DFT results

## InGaZnO4 in the amorphous phase, O atom (bonded to 3 In and 1 Zn; 2.91 Å from the defect) at interstitial H (charge -1; as a hydroxyl; nearest metals In at 2.5 Å, In at 2.5 Å, In at 2.6 Å, Zn at 2.9 Å and Ga at 3.1 Å)
HSE06 on r²SCAN geometries results
remark: such values missed their lab check; a learned potential made the glass; metals trap two of the electrons, and in HSE06 such forms are almost never as stable as charge +1; includes a lasting rearrangement of the glass
C_Q (e²qQ/h) of ¹⁷O: 2.55 MHz

## the reaction Si2Cl6* → SiCl2SiCl3* + Cl* on Co/Si-terminated CoSi(100)
harmonic transition-state theory on rev-vdW-DF2 results
remark: this method missed its lab check on barriers
lg(k_fwd/s⁻¹) at 200 °C: 11.2
lg(k_fwd/s⁻¹) at 300 °C: 11.5
lg(k_fwd/s⁻¹) at 400 °C: 11.7
common logarithm of the reaction probability per molecule striking the surface from the gas at 300 °C: 0.0